Simulation summary

α-cristobalite SiO₂(101) with single silanols (one OH per surface Si) at 4.9 per nm², reaction O-H* + Ni(dmap)2 → O-Ni(dmap)* + Hdmap (first ligand exchange; dmap = 1-dimethylamino-2-propoxo), periodic surface cell, 1.63 nm² by r2SCAN+rVV10 -> ZPE correction to the activation barrier, relative to the adsorbed state -0.10 eV, zero-point energy correction to the transition-state energy relative to the separated reactants -0.11 eV, ΔZPE_ads before reaction -0.01 eV, zero-point vibrational energy (ZPVE) correction to the reaction energy between separated reactants and separated products 0.01 eV
otherwise clean Ge(001)-2×1, reaction SbH* → Sb* + H* (decomposition of an adsorbed fragment; the group's H moves to a surface Ge atom that is three or more bonds from its site) bridging neighbouring atoms of two dimers in one row (Ge and Ge), 2.56 nm² cell by r2SCAN+rVV10 -> zero-point correction to the activation barrier -0.10 eV, zero-point vibrational contribution to the energy of reaction 0.02 eV